r²SCAN+rVV10 run on Cs3Sb8Sn2Ta6 in R-3m, #166 finished: ρ = 7.91 g cm⁻³, energy above the convex hull of competing phases = -12 meV per atom, atomization energy per atom = 4.65 eV per atom, D(EF) = 0.29 per eV per atom
r²SCAN+rVV10 run on Cd(NH3)2Cl2 in Cmm2 finished: ρ = 2.77 g cm⁻³, energy above the convex hull of competing phases = -59 meV per atom, atomization energy per atom = 3.24 eV per atom
r2SCAN meta-GGA run on N2Sb2Th2Zn in P-4m2, #115 finished: ρ = 8.11 g cm⁻³, energy above the convex hull of competing phases = 99 meV per atom, atomization energy per atom = 5.20 eV per atom, D(EF) = 0.43 per eV per atom
r²SCAN+rVV10 run on IrF3 in C2/m finished: ρ = 7.78 g cm⁻³, energy above the convex hull of competing phases = 102 meV per atom, atomization energy per atom = 4.01 eV per atom
r²SCAN+U run on PbNiMnO6 in P312 finished: ρ = 7.30 g cm⁻³
DFT-LDA run on ordered PdIn0.5Al0.5 in P2_1, #4 finished: ρ = 9.50 g cm⁻³, D(EF) = 0.29 per eV per atom
r²SCAN+rVV10 run on O16PbSi4Zr3 in Cm, #8 finished: ρ = 5.32 g cm⁻³, energy above the convex hull of competing phases = 24 meV per atom, atomization energy per atom = 6.67 eV per atom
r2SCAN meta-GGA run on NbPd8Ti in R-3m, #166 finished: ρ = 10.96 g cm⁻³, energy above the convex hull of competing phases = 22 meV per atom, atomization energy per atom = 4.85 eV per atom, D(EF) = 0.46 per eV per atom
r2SCAN meta-GGA run on Ca2Ge in Pnma, #62 finished: ρ = 3.04 g cm⁻³, energy above the convex hull of competing phases = -74 meV per atom, atomization energy per atom = 3.41 eV per atom
vdW-DF3-opt2 run on BiCl2I in C2, #5 finished: ρ = 4.71 g cm⁻³
DFT (PBEsol) run on C3Ga2Ti4 in R-3m, #166 finished: ρ = 5.41 g cm⁻³, D(EF) = 0.39 per eV per atom
r2SCAN meta-GGA run on CaCu5-type Cu5Y finished: ρ = 7.74 g cm⁻³, energy above the convex hull of competing phases = -34 meV per atom, atomization energy per atom = 4.13 eV per atom, D(EF) = 0.47 per eV per atom
r2SCAN meta-GGA run on HNb8P8S8 in Cmmm, #65, without spin polarization finished: ρ = 5.21 g cm⁻³, atomization energy per atom = 4.98 eV per atom, D(EF) = 0.40 per eV per atom
r2SCAN meta-GGA run on SmTaO4 in C2/c finished: ρ = 8.51 g cm⁻³, energy above the convex hull of competing phases = -65 meV per atom; vs lab value: density 8.55 g/cm³ (X-ray diffraction)
r2SCAN meta-GGA run on BFN2Sr2 in Pnma, #62 finished: ρ = 3.94 g cm⁻³, energy above the convex hull of competing phases = -18 meV per atom, atomization energy per atom = 5.42 eV per atom; vs lab value: BFN2Sr2 (orthorhombic): density 3.933 g/cm³ (X-ray density)
r2SCAN meta-GGA run on MgMnAu4Zn2 in R-3m finished: ρ = 12.76 g cm⁻³, energy above the convex hull of competing phases = 7 meV per atom, atomization energy per atom = 3.05 eV per atom, D(EF) = 0.30 per eV per atom
r2SCAN meta-GGA run on h-ZrRuP in P-62m finished: ρ = 8.12 g cm⁻³, energy above the convex hull of competing phases = 17 meV per atom, atomization energy per atom = 6.33 eV per atom, D(EF) = 0.76 per eV per atom
r2SCAN meta-GGA run on K3Br2Cl in P-3m1 finished: ρ = 2.52 g cm⁻³, energy above the convex hull of competing phases = 2 meV per atom, atomization energy per atom = 3.15 eV per atom
DFT (PBEsol) run on beta-Sb2Zr finished: ρ = 7.91 g cm⁻³, D(EF) = 0.21 per eV per atom
r²SCAN+rVV10 run on CaF6Hg2 in Immm, #71 finished: ρ = 7.42 g cm⁻³, atomization energy per atom = 3.51 eV per atom
r2SCAN meta-GGA run on Chevrel phase InMo6S8 finished: ρ = 5.65 g cm⁻³, energy above the convex hull of competing phases = 13 meV per atom, atomization energy per atom = 4.76 eV per atom, D(EF) = 0.48 per eV per atom
r²SCAN+rVV10 run on ClCsO6Sb4 in P6/mmm, #191 finished: ρ = 4.59 g cm⁻³, atomization energy per atom = 4.05 eV per atom
r²SCAN+rVV10 run on CsCl-type HfRh, without spin polarization finished: ρ = 13.71 g cm⁻³, atomization energy per atom = 7.13 eV per atom, D(EF) = 0.857 per eV per atom
DFT (PBE) run on CsTe4Y3 in R-3m, #166 finished: ρ = 5.43 g cm⁻³, energy above the convex hull of competing phases = 14 meV per atom, atomization energy per atom = 4.24 eV per atom, D(EF) = 0.33 per eV per atom
DFT (PBE) run on B2 LaMg in Pm-3m, #221 finished: ρ = 4.34 g cm⁻³, energy above the convex hull of competing phases = -22 meV per atom, atomization energy per atom = 2.98 eV per atom, D(EF) = 1.11 per eV per atom
r2SCAN meta-GGA run on Lu2Ni2Sc in R-3, #148 finished: ρ = 8.66 g cm⁻³, energy above the convex hull of competing phases = 10 meV per atom, atomization energy per atom = 4.76 eV per atom, D(EF) = 0.94 per eV per atom
r²SCAN+rVV10 run on rock-salt BaO finished: ρ = 6.06 g cm⁻³, atomization energy per atom = 5.37 eV per atom; vs lab value: density 5.992 g/cm³, cohesive energy 5.12 eV per atom (atomization enthalpy at 298 K, from measured heats, thermochemical cycle)
r2SCAN meta-GGA run on Li4Mg5O7 in P-3m1, #164 finished: ρ = 3.11 g cm⁻³, energy above the convex hull of competing phases = 24 meV per atom, atomization energy per atom = 4.75 eV per atom
r²SCAN+rVV10 run on GeLaRh in Pmmn, #59 finished: ρ = 8.02 g cm⁻³, energy above the convex hull of competing phases = 31 meV per atom, atomization energy per atom = 5.66 eV per atom, D(EF) = 0.47 per eV per atom
vdW-DF3-opt2 run on HgNb2Te4 in P3m1, #156 finished: ρ = 7.57 g cm⁻³, energy above the convex hull of competing phases = 54 meV per atom, D(EF) = 1.05 per eV per atom
r²SCAN+rVV10 run on Ac2HgPd2 in Cmmm, #65 finished: ρ = 10.79 g cm⁻³, energy above the convex hull of competing phases = -9 meV per atom, atomization energy per atom = 4.26 eV per atom, D(EF) = 0.57 per eV per atom
r2SCAN meta-GGA run on LuPt in Cmcm finished: ρ = 14.80 g cm⁻³, energy above the convex hull of competing phases = 11 meV per atom, atomization energy per atom = 6.37 eV per atom, D(EF) = 0.63 per eV per atom